Simulation summary

Ir$_{7}$In (space group Fm-3m), neutral Ir$_{In}$, in the indium-rich limit, using a cell of 32 atoms | LAK (remark: doubtful: it includes the strain energy of another functional's geometry) | formation energy -0.2 eV
Nb$_{14}$RuPt (space group Cmmm), neutral H$_{i}$, 32-atom cell, chemical potentials of the pure elements | DFT-HSE06 (remark: doubtful: it includes the strain energy of another functional's geometry) | formation energy -0.6 eV
PdSe6Cl2 (space group P21/c), neutral Se vacancy (site 3 of 3), 36-atom cell, from the pure elements | DFT-HSE06 (remark: doubtful: it includes the strain energy of another functional's geometry) | formation energy 0.6 eV
La$_{6}$AsP$_{2}$Te$_{3}$ (space group P-1), neutral v$_{Te}$ (site 1 of 2), 36-atom cell, chemical potentials of the pure elements | DFT-r2SCAN | formation energy 4.4 eV
Ca2Cu3ZnGa4 (space group P-4m2), neutral Ca-on-Ga antisite (site 2 of 3), 30-atom cell, from the pure elements | optB88-vdW (remark: doubtful: it includes the strain energy of another functional's geometry) | formation energy 1.0 eV
Sc4In2O (space group I4/mmm), neutral In-on-Sc antisite (10-fold site), 35-atom cell, from the pure elements | PET-OMAD-S (machine-learned potential) | formation energy 1.0 eV
In$_{5}$GaP$_{5}$As (space group Pmm2), neutral v$_{In}$ (site 5 of 5), 24-atom cell, chemical potentials of the pure elements | DFT-PBEsol | formation energy 3.2 eV
AgHS (space group C2/m), neutral H interstitial, 24-atom cell, from the pure elements | SCAN (remark: doubtful: it includes the strain energy of another functional's geometry) | formation energy 1.6 eV
HfZrNb$_{2}$N$_{4}$ (space group P-6m2), neutral Hf$_{Zr}$, 32-atom cell, chemical potentials of the pure elements | DFT-HSE06 (remark: doubtful: it includes the strain energy of another functional's geometry) | formation energy 0.2 eV
Cu2HgBr3I (space group Cm), neutral Br-on-I antisite, 35-atom cell, from the pure elements | r²SCAN+D4 (remark: doubtful: it includes the strain energy of another functional's geometry) | formation energy -0.1 eV
Sc$_{2}$CrPt$_{9}$ (space group P4/mmm), neutral B$_{i}$, 24-atom cell, chemical potentials of the pure elements | DFT-r2SCAN | formation energy -0.5 eV
Sc$_{5}$Ag$_{4}$In (space group P4/mmm), neutral v$_{Ag}$ (site 2 of 2), 40-atom cell, chemical potentials of the pure elements | DFT-PBEsol | formation energy 1.5 eV
NbW$_{2}$Mo$_{5}$ (space group I4/mmm), neutral Nb$_{W}$, 32-atom cell, chemical potentials of the pure elements | AM05 (remark: doubtful: it includes the strain energy of another functional's geometry) | formation energy -0.4 eV
Sr2HgGe (space group Fm-3m), neutral Sr vacancy, 32-atom cell, from the pure elements | DFT-r2SCAN (remark: doubtful) | formation energy 2.2 eV
Ta2Ru3Co3 (space group P4mm), neutral Ru vacancy (next to 4 Co, 4 Ru and 4 Ta), 32-atom cell, from the pure elements | MACE-MPA-0 (machine-learned potential) | formation energy 2.2 eV
Ti$_{2}$WNi (space group Fm-3m), neutral v$_{Ti}$, 32-atom cell, chemical potentials of the pure elements | DFT-r2SCAN | formation energy 4.2 eV